Simulation summary

When TiVCN in P4/mmm (+2% uniaxial strain along [001]) is calculated with CHGNet 0.3.0 (machine-learned potential), the E(ε) − E(0) is 2.277 meV/atom and the σ_uniaxial (tensile > 0) is 3.751 GPa.
When AlTlIn₂SbAs₃ in #8 is calculated with DFT-PBEsol, the formation energy per atom is -0.11 eV atom⁻¹.
We ran GLLB-SC on silicon(IV) oxide in #20 (-1.5% biaxial strain in the (100) plane) (remark: doubtful) and found that its directional harmonic mean hole mass ⟨1/mh*⟩⁻¹ is 3.439 m₀.
We ran GFN1-xTB (tight binding) on GeSi₂ in #164 (+2.4% uniaxial strain along [1-100], other dimensions held) and found that its directional harmonic mean hole mass ⟨1/mh*⟩⁻¹ is 0.228 m₀, its E(ε) − E(0) is 5.502 meV/atom and its σ_uniaxial (tensile > 0) is 3.161 GPa.